Simulation summary

According to MACE-MPA-0 (machine-learned potential), ordered NiGe0.125Si0.875 (space group R3, #146) has an elastic tensor component C44 of 56.79 GPa, a VRH Poisson's ratio of 0.349, a longitudinal sound velocity v_l (polycrystalline) of 6.259 km/s, a transverse elastic wave velocity in the polycrystal of 3.011 km/s and an elastic-constant Debye temperature T_D of 447.5 K.
According to SevenNet-0 (machine-learned potential), lutetium scandium aluminum oxide (LuScAl2O6) (space group P4/mmm, #123) has an elastic tensor component C44 of 74.42 GPa, a VRH Poisson's ratio of 0.296, a longitudinal sound velocity v_l (polycrystalline) of 7.596 km/s, a transverse elastic wave velocity in the polycrystal of 4.092 km/s and an elastic-constant Debye temperature T_D of 634.1 K.
At the DFT (PBE) level, copper germanide (Cu3Ge) (space group Pm-3m, #221) shows an elastic tensor component C44 of 48.09 GPa, a VRH Poisson's ratio of 0.353, a longitudinal sound velocity v_l (polycrystalline) of 4.595 km/s, a transverse elastic wave velocity in the polycrystal of 2.188 km/s and an elastic-constant Debye temperature T_D of 311.6 K.
At the EAM (force field) level, PbCu2 (space group I4/mmm) shows an elastic tensor component C44 of 26.63 GPa, a VRH Poisson's ratio of 0.378, a longitudinal sound velocity v_l (polycrystalline) of 3.321 km/s, a transverse elastic wave velocity in the polycrystal of 1.472 km/s and an elastic-constant Debye temperature T_D of 189.3 K.
According to EAM (force field), Co5Ag6Au intermetallic (space group P3m1, #156) has an elastic tensor component C44 of 38.38 GPa, a VRH Poisson's ratio of 0.356, a longitudinal sound velocity v_l (polycrystalline) of 4.353 km/s, a transverse elastic wave velocity in the polycrystal of 2.059 km/s and an elastic-constant Debye temperature T_D of 281.5 K.
According to PET-MAD-S 1.6+D3(BJ) (machine-learned potential), ordered Sc0.8Ga0.2N (space group R3m, #160) has an elastic tensor component C44 of 37.83 GPa, a VRH Poisson's ratio of 0.347, a longitudinal sound velocity v_l (polycrystalline) of 7.425 km/s, a transverse elastic wave velocity in the polycrystal of 3.591 km/s and an elastic-constant Debye temperature T_D of 502.6 K.
At the PET-MAD-S 1.6 (machine-learned potential) level, ordered Mg0.5Zn0.5Se (space group P63mc, #186) shows an elastic tensor component C44 of 18.21 GPa.
At the PET-OMat-S (machine-learned potential) level, ordered RuGe0.25Si0.75 (space group R3, #146) shows an elastic tensor component C44 of 74.87 GPa.
According to MACE-MPA-0 (machine-learned potential), barium strontium titanium oxide (BaSr2Ti3O9) (space group P-3m1, #164) has an elastic tensor component C44 of 101.4 GPa, a VRH Poisson's ratio of 0.245, a longitudinal sound velocity v_l (polycrystalline) of 7.725 km/s, a transverse elastic wave velocity in the polycrystal of 4.487 km/s and an elastic-constant Debye temperature T_D of 637.9 K.
In the lab, Ag (Fm-3m) shows a longitudinal speed of sound of 3704 m/s (293 K) and a Debye temperature of 212 K (from elastic constants). In the lab, Ag (fcc, Fm-3m) shows a Poisson's ratio of 0.367 and a transverse speed of sound of 1690 m/s. According to PET-OMat-S (machine-learned potential), hcp Ag (space group P63/mmc) has an elastic tensor component C44 of 22.31 GPa, a VRH Poisson's ratio of 0.371, a longitudinal sound velocity v_l (polycrystalline) of 3.452 km/s, a transverse elastic wave velocity in the polycrystal of 1.562 km/s and an elastic-constant Debye temperature T_D of 200.6 K.
At the PET-OMAD-S (machine-learned potential) level, Al6PN5 (space group P31m, #157) shows an elastic tensor component C44 of 85.99 GPa, a VRH Poisson's ratio of 0.267, a longitudinal sound velocity v_l (polycrystalline) of 9.670 km/s, a transverse elastic wave velocity in the polycrystal of 5.455 km/s and an elastic-constant Debye temperature T_D of 794.9 K.
In the lab, Pd (Fm-3m) shows a C44 of 71.73 GPa (cubic, single crystal, 300 K), a Poisson's ratio of 0.39 (fcc), a longitudinal speed of sound of 4.68 km/s, a transverse speed of sound of 1900 m/s, or 1.9 km/s (fcc) and a Debye temperature of 275 K (fcc, 298 K, calorimetric). According to DFT (PBEsol), Pd has an elastic tensor component C44 of 77.78 GPa, a VRH Poisson's ratio of 0.379, a longitudinal sound velocity v_l (polycrystalline) of 4.784 km/s, a transverse elastic wave velocity in the polycrystal of 2.109 km/s and an elastic-constant Debye temperature T_D of 290.1 K.
According to PET-OMat-S (machine-learned potential), ErSbO4 (space group I-4m2, #119) has an elastic tensor component C44 of 35.28 GPa, a VRH Poisson's ratio of 0.342, a longitudinal sound velocity v_l (polycrystalline) of 5.650 km/s, a transverse elastic wave velocity in the polycrystal of 2.767 km/s and an elastic-constant Debye temperature T_D of 374.8 K.
At the PET-OMat-S (machine-learned potential) level, MoTiCN (space group P4/mmm, #123) shows an elastic tensor component C44 of 103.5 GPa, a VRH Poisson's ratio of 0.311, a longitudinal sound velocity v_l (polycrystalline) of 8.004 km/s, a transverse elastic wave velocity in the polycrystal of 4.193 km/s and an elastic-constant Debye temperature T_D of 646.5 K.
At the MACE-MPA-0 (machine-learned potential) level, calcium gadolinium copper oxide (CaGdCuO4) (space group I4mm, #107) shows an elastic tensor component C44 of 72.15 GPa.
According to PET-MAD-S 1.6 (machine-learned potential), GaScNAs (space group P3m1) has an elastic tensor component C44 of 31.55 GPa.